DFT results

TiNiSi-type NbOsSi(210) surface
functional: r2SCAN
specific surface energy: 2.38 J m⁻²

Ga7MoSi8O28 (P1)
functional: r2SCAN
compression modulus: 128 GPa

Fe3In2 (R-3m), (10-11) surface
functional: r2SCAN
work function: 4.41 eV

Bi2O3 (P-421c), Ti on Bi's site
functional: a hydrogen-like model (on r2SCAN's band mass)
remark: a hydrogen-like estimate
HSE06 donor charge transition level below the conduction band minimum: 0.00 eV
HSE06-calculated depth ΔE of the deepest defect level from the closer of Ec and Ev: 0.00 eV